reaction Ti(C₆H₆)* → Ti* + C₆H₆* on N/Ti-terminated TiN(100)
functional: harmonic transition-state theory on RPBE//rev-vdW-DF2
lg(k_fwd/s⁻¹) at 200 °C: -8.4
lg(k_fwd/s⁻¹) at 300 °C: -4.6
lg(k_fwd/s⁻¹) at 400 °C: -1.9
log10(k_rev/s⁻¹) at 300 °C, per site at unit coverages: 11.9

Σ5 (310)[001] symmetric tilt grain-boundary diffusion of interstitial F in CsCl-type RuAl
functional: RPBE
remark: not checked against measurements
point-defect segregation energy from bulk RuAl (negative if exothermic): -2.62 eV

Ru(0001), with a quarter layer of O in hcp hollows (2×2), band of the antisymmetric deformation of CH3 bonded to In (mixed with the antisymmetric deformation of CH3 bonded to Ru; 4 modes per cell) at the reacting site after the step InMe3 → InMe2* + Me*, 1.0 nm² cell
functional: r2SCAN+rVV10
remark: not checked against measurements; the product may have lower forms
per-cell infrared absorption intensity for light polarized normal to the surface: 1.1 km/mol

beta-Ga₂O₃, beryllium–lithium complex (Be_Ga–Liᵢ), charge +1, spin 1/2, on the Ga site with 4 O at a mean 1.84 Å, about Cs symmetry, nucleus: Ga with 5 O at 1.82 to 1.99 Å and 1 Li at 2.36 Å, 2.35 Å from the atom with the most spin
functional: DD-PBE0 on HSE06 geometries
e²qQ/h for ⁶⁹Ga: 5.87 MHz
∫(ρ↑ − ρ↓) dV over the atom's Voronoi cell: -0.001 electrons

Si on B's site beside an adatom of H in free-standing monolayer h-BN
functional: rev-vdW-DF2
remark: depends on the cell's size; a lower bound, as the guest's own compounds aren't counted; not checked against measurements
formation energy when neutral (B-rich, with Si from diamond-structure Si and H from H2 gas): 1.30 eV
formation energy when neutral (N-rich, with Si from diamond-structure Si and H from H2 gas): -1.25 eV

amorphous GaZnO_x (Ga/Zn = 5/1), O atom (bonded to 3 Ga; 3.54 Å from the defect) at interstitial H (charge -1; as H on metal; nearest metals Ga at 1.6 Å, Ga at 1.7 Å, Ga at 2.8 Å, Ga at 3.0 Å and Ga at 3.1 Å)
functional: r2SCAN meta-GGA
remark: not checked against measurements; a learned potential made the glass; usually not the lowest form at this charge; without the cell's charged background, about 0.2 eV higher per unit of positive charge; with the core hole its sign may differ
initial-state contribution to the O 1s binding energy shift from the average over O atoms in the defect-free film: -0.46 eV
initial-state chemical shift of the O 1s XPS binding energy from the same atom's defect-free value: -0.30 eV

amorphous InZnO_x (In/Zn = 2/1), O atom (bonded to 4 In; 3.28 Å from the defect) at an O vacancy with one H 3.7 Å away (charge -1; as H on metal; the missing O was bonded to 1 In and 2 Zn; the metals nearest to the vacant site are Zn at 1.7 Å, In at 1.8 Å, Zn at 1.8 Å, Zn at 3.0 Å and In at 3.4 Å)
functional: HSE06 on r2SCAN geometries
remark: such values missed their lab check; a learned potential made the glass; it may ionize in a larger cell; metals trap two of the electrons, and in HSE06 such forms are almost never as stable as charge +1
¹⁷O quadrupole coupling C_Q (eQV_zz/h): -2.47 MHz

CH₃CH(CH₃)O(ads) → CH₃C(CH₃)O(ads) + H(ads) on the Pt(111) surface
functional: rev-vdW-DF2
remark: this method missed its lab check
reaction barrier measured from the adsorbed reactant: 0.22 eV

2H-MoSe2 (P63/mmc) with Ru on 4.17% of the Mo sites (6.7×10²⁰ cm⁻³), bulk layered crystal, periodic array of neutral dopants, at the undoped r2SCAN+rVV10 lattice, site symmetry mm2, no spin-orbit coupling
functional: LAK on r2SCAN+rVV10 geometries
remark: not checked against measurements; another form is close in energy, and other methods may prefer it
energy of the conduction valley at 0.25 along K→H above the CBM, undoped host: 0.172 eV
change on doping in the energy of the conduction valley at 0.25 of the way from K to H relative to the band edge: -0.016 eV
K valley depth below the valence band maximum (undoped host): 0.313 eV
doping-induced change in the energy separation between the valence band maximum and the valence valley at K: -0.028 eV

the reaction CH2CHCCH* → CH2CHCC* + H* on Al-terminated Ni2Al3(10-11)
functional: RPBE//rev-vdW-DF2
remark: not checked against measurements
surface reaction energy ΔE, each adsorbate in its own cell: 0.42 eV

TaSi2 (P6222), free-standing 1.75 nm thick (0001) film, 8 atomic layers, 300 K, current along [11-20]
functional: RPBE on rescaled r2SCAN geometries
remark: not checked against measurements
width-normalised ballistic conductance for a chemical potential shift of -0.2 eV: 10.1 G₀/nm
width-normalised ballistic conductance for a chemical potential shift of -0.1 eV: 11.4 G₀/nm
width-normalised ballistic conductance for a chemical potential shift of +0.1 eV: 10.7 G₀/nm
width-normalised ballistic conductance for a chemical potential shift of +0.2 eV: 10.6 G₀/nm

monoclinic β-Ga₂O₃ (C2/m) with 8.33% of the Ga atoms replaced by Ta (3.2×10²¹ cm⁻³), dopants: neutral and periodic, site neighbors: 6 O, lattice: undoped r2SCAN, site symmetry: m, SOC: off
functional: TASK on r2SCAN geometries
remark: not checked against measurements; dopant states pin the Fermi level, so the carrier count is an estimate
CBM weight on Ta: 19 %
conduction-band-edge spin splitting ΔEc (minority − majority): 0.274 eV

intermediate in the aqueous cleavage of the Sn-O bond of Sn(CH3)(OH)2-OSn(OH)2CH3 (a cluster model of a tin-oxo resist) by NH3, 3 further explicit waters, etchant at 1 mol/L, a path on which the metal first binds the new group; at this point: with the bond whole and a new group other than water on the metal
functional: ωB97M-V/SMD//B3LYP-D4
WBI of the Sn–O bond to the leaving group: 0.41
IAO partial charge of the central Sn: 1.83 e
q_IAO(leaving O): -0.88 e
Sn-N WBO (newly formed bond): 0.37

H_i in the interfacial region of SiO₂ on Si(111), interface 1, 0.1 Å deep in a-SiO₂, charge +1 with 2 Si neighbours, charge -1 with 1 Si neighbours, Fermi energy at the silicon valence-band top, H₂-molecule reservoir
functional: HSE06 hybrid DFT
remark: one site in one model; its rebonding leaves an atom further out short of a bond; not checked against measurements
formation energy of the -1 charge state: 1.56 eV

amorphous InZnO_x (In/Zn = 5/1), O atom (bonded to 4 In; 3.56 Å from the defect) at interstitial H (charge -1; as a hydroxyl; nearest metals Zn at 2.4 Å, In at 2.6 Å, In at 2.6 Å, In at 2.7 Å and In at 2.9 Å)
functional: r2SCAN meta-GGA
remark: such values missed their lab check; a learned potential made the glass; metals trap two of the electrons, and in HSE06 such forms are almost never as stable as charge +1; includes a lasting rearrangement of the glass
¹⁷O quadrupole coupling C_Q (eQV_zz/h): -2.46 MHz
quadrupolar asymmetry parameter ηQ: 0.52

reaction AlH(dmap)* → Al(dmap)* + H* on Al/Cu-terminated η2-CuAl(001) (axes b < c < a), dmap: 1-dimethylamino-2-propoxide
functional: RPBE//rev-vdW-DF2
remark: this method puts whole depositions too far uphill
surface reaction energy ΔE, each adsorbate in its own cell: 0.20 eV

rhombohedral Sb₂Te₃, interstitial zinc, atoms exchanged with reservoirs of the pure elements
functional: HSE06 hybrid DFT
remark: an unsure finite-size correction; a lower state may be missing; not checked against measurements
midgap formation energy: 0.33 eV
defect formation energy ΔHD,q (q = +2, EF = EV): -0.14 eV

exit-channel complex of the gas-phase protolysis Ta(N(CH₃)₂)5 + HI ⟶ Ta(N(CH₃)₂)4I + HN(CH₃)₂, calculated as a singlet
functional: ωB97X-D3(BJ)
d(H–N) for the bond formed by the reaction: 1.02 Å
MBO of the H–N bond that forms in the reaction: 0.93

substitutional silicon (Si_Al) near the interface in an amorphous Al₂O₃-on-SiO₂ stack, both layers amorphous, interface 2, depth 1.0 Å into a-Al₂O₃, 4 oxygen neighbors
functional: HSE06 hybrid DFT
remark: one site in one model; one charge is only metastable; the glass itself may hold the carrier; this method missed its lab check
trap energy ET − EV for the +1/-1 transition, with respect to the a-SiO₂ valence band: 5.96 eV
EC − Et (+1/-1, a-SiO₂): 1.51 eV

pristine (111) facet of Au, ordered monolayer of the alkyne C12H5F17 (R-C≡CH → RCC* + ½ H2, R = 1H,1H,2H,2H-perfluorodecyl)
functional: BEEF-vdW on rev-vdW-DF2 geometries
remark: not checked against measurements; without the herringbone reconstruction; a small difference, which magnifies errors
ΔE per added molecule (2.29 → 2.75 molecules/nm², ΔE < 0 favorable): -0.2 eV
ΔE per added molecule (2.75 → 3.43 molecules/nm², ΔE < 0 favorable): -0.9 eV

GaN, aluminum–lithium complex (Al_Ga–Li_Ga), charge -1, spin 1/2, about C1 symmetry, nucleus: N with 3 Ga at 1.94 Å, with the most spin
functional: DD-PBE0 on HSE06 geometries
isotropic part of the nitrogen-14 hyperfine tensor: 27.0 MHz
dipolar hyperfine coupling T of ¹⁴N (A∥ = A_iso + 2T): 35.2 MHz
¹⁴N nuclear quadrupole coupling constant: 4.02 MHz
∫(ρ↑ − ρ↓) dV over the atom's Voronoi cell: 0.754 electrons

aqueous-phase conversion of [Ba(H₂PO₄)(H₂O)₈]⁺ to [Ba(HPO₄)(H₂O)₇] with release of H₂O and H⁺, ligand, in any protonation state: phosphate
functional: ωB97M-V/C-PCM//B3LYP-D4 with no outer waters and a literature proton hydration energy
remark: the same calculation in ωB97M-V/SMD missed its lab check
pK_a at 25 °C: 4.7

amorphous phase of In-Ga-Zn-O with 2:3:1 cation stoichiometry, O atom (bonded to 2 Ga and 2 Zn; 3.60 Å from the defect) at interstitial H (charge -1; as H on metal; nearest metals Ga at 1.9 Å, Ga at 2.0 Å, In at 2.0 Å, Zn at 2.6 Å and In at 3.3 Å)
functional: r2SCAN meta-GGA
remark: not checked against measurements; a learned potential made the glass; usually not the lowest form at this charge; without the cell's charged background, about 0.2 eV higher per unit of positive charge; with the core hole its sign may differ
initial-state contribution to the O 1s binding energy shift from the average over O atoms in the defect-free film: 0.46 eV
initial-state chemical shift of the O 1s XPS binding energy from the same atom's defect-free value: -0.09 eV

pristine (111) facet of Pd, ordered monolayer of the phosphonic acid C10H6F17O3P (R-PO(OH)2 → RPO3H* + ½ H2, R = 1H,1H,2H,2H-perfluorodecyl), coverage 3.05 molecules nm⁻², 1 per surface cell
functional: BEEF-vdW on rev-vdW-DF2 geometries
remark: this kind of calculation missed its lab check; r2SCAN+rVV10's magnetism here may be an artefact; such changes were mostly too negative
coating-induced work function change: 0.67 eV

β-Si₃N₄(0001) at a coverage of 6.0 F nm⁻² plus 6.0 NH nm⁻², ligand transfer F* + SiCl2(CH3)2 → Cl* + SiFCl(CH3)2, which hands Cl to a top Si atom (originally bonded to 3 N and 1 F), 1.50 nm² surface cell
functional: r2SCAN+rVV10
remark: not checked against measurements
binding energy of the reactant on the surface before reaction (negative if bound): -0.42 eV
reaction energy ΔE = E(separated products) − E(separated reactants): 0.19 eV
final-state energy before desorption, relative to the separated reactants: -0.35 eV
energy change on desorption of the gaseous product: 0.54 eV

5-coordinated surface site of GaF₃ (01-12), ligand transfer F* + BCl3 → Cl* + BFCl2, which hands Cl to a top Ga atom (originally bonded to 5 F), 2.01 nm² surface cell
functional: RPBE//r2SCAN+rVV10
remark: not checked against measurements; the ligand ends on another atom
ΔE from the most strongly bound state found to the isolated products: 0.03 eV

bare Al(111), ordered monolayer of the thiol C10H5F17S (R-SH → RS* + ½ H2, R = 1H,1H,2H,2H-perfluorodecyl), 2.9 molecules per nm², 1 per cell
functional: rev-vdW-DF2
remark: this kind of calculation missed its lab check; such tilts were far too large
tail tilt angle θ from the surface normal: 49 degrees

interstitial-type O defect near the boundary of non-crystalline HfO₂ on non-crystalline SiO₂, distance to interface 2 = 3.4 Å, in a-HfO₂, CN(O) = 2 at q = +2, CN(Hf) = 4 at q = -2
functional: HSE06 hybrid DFT
remark: one site in one model; its depth differs with its charge; this method missed its lab check
spacing of the (q/q−1) and (q+1/q) charge transition levels, U_eff = ε(q/q−1) − ε(q+1/q), at q = 0: 2.58 eV

Ge(111):H (1 H per top Ge), etch step F2(g) → F (on a further Ge) + F (on the site's own Ge), with the surface's Ge-Ge and Ge-Ge (the named bond) parted, and Ge-H formed (the first reaction of F2 near the Ge-Ge back bond of (*Ge)3GeH), 1.25 nm² surface cell
functional: HSE06-D3(BJ)//r2SCAN+rVV10
remark: its k-points omit Γ, so the gap may be too wide
calculated thin-slab energy gap before the reaction step, taking surface states into account: 1.82 eV
highest occupied level of the slab relative to the vacuum level before reaction: -4.86 eV
position of the slab's lowest empty level prior to reaction, with the vacuum level set to zero: -3.04 eV
calculated thin-slab band gap including surface states with the products adsorbed: 1.31 eV

Br₂-induced oxidation in water of the In–As linkage in an In(OH)₂(H₂O)–AsH₂ cluster representing InAs, reactants plus 3 explicit H2O, etchant conc. 1 M, multistep oxidative route
functional: r2SCAN-D4/SMD//B3LYP-D4
remark: this method missed its lab check; rough, as its top isn't a saddle; the metal has fewer neighbors than in many solids, so may react far more easily than its film; the metal may hold too few waters; ωB97M-V's barriers on metals are below measured ones
Δ‡G at 25 °C (greatest increase from the reactants or any preceding local minimum): 1.9 kJ mol⁻¹
log₁₀(k_TST/s⁻¹) per bond (25 °C, [etchant] = 1 M): 12.5

(110) surface of molybdenum, initially bare, with 14.3 hydrogen atoms added per square nanometer, recoil ejection of Mo from the surface, outward normal recoil of Mo (10 Mo-Mo, 3 Mo-H surface bonds, depth 1.08 Å below the top atom), cell area 0.84 nm², 0 K
functional: r2SCAN molecular dynamics
remark: this method missed its lab check on differences between elements' cohesive energies; it probably has to squeeze past another atom
recoil ejection threshold: 8.36 eV
ratio of threshold recoil energy to frozen-atom removal energy: 1.06

amorphous SiOₓ with x = 1.75 (modelled as Si40O70), reaction Si-O + HCl → Si-Cl + H-O of one molecule with one Si-O bond, at one 1.65 Å bond picked for a low transition state, with the attacked Si bonded to 3 O and 1 Si, and the leaving O to 2 Si at an angle of 135° to the bond
functional: PBE0-D3(BJ) on r2SCAN+rVV10 geometries
remark: not checked against measurements; the glass is a bond-switching model
reactant complex energy with respect to the isolated molecule and the empty glass: -0.30 eV